Simulation summary

a single Ni adatom at a B step (with a triangular microfacet) of Os(0001)
functional: r2SCAN+rVV10
d(Os)_min at the bottom of the step: 2.38 Å
atoms-in-molecules (Bader) charge at the step foot: 0.09 e
size of the Hirshfeld local spin moment at the step foot: 0.00 μB